Al7PAs6 in R3 was studied in PBEsol, where its C13 equals 39.25 GPa, its C33 equals 144.3 GPa, its C44 equals 35.70 GPa, its Poisson's ratio (Hill) equals 0.270, its calculated Vickers hardness (empirical relation) equals 6.097 GPa and its polycrystalline longitudinal sound velocity equals 6.022 km s⁻¹.
Al5InGa2Sb2As6 in Pm was studied in PET-MAD-S 1.6 (machine-learned potential), where its compression modulus equals 61 GPa.